{"compound": "monoclinic hafnium(IV) oxide", "system": "Ba–F complex (Ba_Hf–F_O), 3-fold Hf-coordinated O site, mean distance 2.08 Å, total magnetic moment 0 μB for q = +1 and 1 μB for q = 0", "method": "DD-r2SCAN + one-dimensional multiphonon theory with HSE06 coupling", "remark": "one charge is never the lowest (negative U); the host also self-traps holes; from an extrapolated curve; such values missed their lab check badly, and real capture can be far faster", "direct multiphonon capture cross-section at 300 K (hole capture at charge 0) [cm²]": 2.5e-17}
{"compound": "MgO", "space_group": "Fm-3m", "system": "Cr on Mg's site, net spin 2 μB at charge +2 and 3 μB at charge +1", "method": "DD-r2SCAN + one-dimensional multiphonon theory with HSE06 coupling", "remark": "the carrier changes its orbital on the way; from an extrapolated curve; other routes probably dominate; such values missed their lab check badly, and real capture can be far faster", "direct multiphonon capture cross-section at 300 K (hole capture at charge +1) [cm²]": 1.7e-22}
{"compound": "wurtzite aluminium nitride", "system": "Li dopant on an Al site, total magnetic moment 1 μB for q = -1 and 0 μB for q = -2", "method": "DD-r2SCAN + one-dimensional multiphonon theory with HSE06 coupling", "remark": "from an extrapolated curve; other routes probably dominate; such values missed their lab check badly, and real capture can be far faster", "direct multiphonon capture cross-section at 300 K (hole capture at charge -2) [cm²]": 4.8e-17}
{"compound": "4H-carborundum", "space_group": "P6_3mc", "system": "P–P complex (P_C–P_Si), hexagonal C site plus cubic (k) Si site, M(q = +2) = 0 μ_B, M(q = +1) = 1 μ_B", "method": "r2SCAN + one-dimensional multiphonon theory with HSE06 coupling", "remark": "one charge is never the lowest (negative U); the pair isn't bound at some charges; from an extrapolated curve; near or past the s-wave limit, so it only shows fast capture; such values missed their lab check badly, and real capture can be far faster", "direct multiphonon capture cross-section at 300 K (electron capture at charge +2) [cm²]": 5.9e-13}